Simulation summary

* C₄Si₃Ti (space group P3m1, no. 156): GGA-PBEsol second-order elastic constant C13 87.18 GPa, second-order elastic constant C33 453.7 GPa, second-order elastic constant C44 44.66 GPa, Poisson's ratio (Hill) 0.297
* Ni7Cu2 (space group P-31m): GGA-PBEsol second-order elastic constant C13 125.0 GPa, second-order elastic constant C33 396.3 GPa, second-order elastic constant C44 78.98 GPa, maximum local spin moment 0.551 μ_B, Poisson's ratio (Hill) 0.309, longitudinal wave velocity of the polycrystalline aggregate 6.027 km s⁻¹
* lithium platinum bromide (Li₂PtBr₆) (space group P3̄1m, no. 162): rVV10 second-order elastic constant C13 6.82 GPa, second-order elastic constant C33 25.18 GPa, second-order elastic constant C44 1.40 GPa, Poisson's ratio (Hill) 0.340
* gold aluminum sulfide (AuAlS₂) (space group R3̄m, no. 166): GGA-PBEsol second-order elastic constant C13 55.61 GPa, second-order elastic constant C33 352.1 GPa, second-order elastic constant C44 12.70 GPa, Poisson's ratio (Hill) 0.341, longitudinal wave velocity of the polycrystalline aggregate 4.504 km s⁻¹, transverse elastic wave velocity in the polycrystal 2.212 km s⁻¹